Computed values

compound  case  method  remark  activation barrier (from the adsorbed state) [eV]  transition-state energy (relative to the separated reactants) [eV]  reverse barrier (from the adsorbed products) [eV]
amorphous SiO2 with 4.1 Si-CH3 per nm²  etch step (*O)2Si(CH3)2 + HCl(g) → (*O)2SiCl(CH3) + CH4(g) (HCl replacing CH3), at the Si that starts bonded to O at 1.64, O at 1.65, C at 1.84 and C at 1.85 Å, whose 1.84 Å bond breaks, 1.45 nm² cell  r2SCAN+rVV10  this method missed its lab check on barriers; may include the release of crowding strain; one patch of a glass that a learned potential made; one site of one small amorphous model  1.79  1.47  2.99